* CuAgCr2Ti2S8 [Imm2]: DFT-r2SCAN mean distance from Ag to its 4 nearest neighbours 2.412 Å
* tetragonal LaC2, (001) facet, 9.8 Å film: PBE+D3(BJ) (remark: doubtful: it includes the strain energy of another functional's geometry) surface energy 1.07 J/m2
* SnSi2Ge3 [I-4m2], neutral Ge_{Si}, 30-atom cell, from the pure elements: DFT-PBE (remark: doubtful: it includes the strain energy of another functional's geometry) formation energy -0.04 eV
* ordered Sn0.375Ge0.625 [P-43m]: DFT-r2SCAN volume 27.3 Å³/atom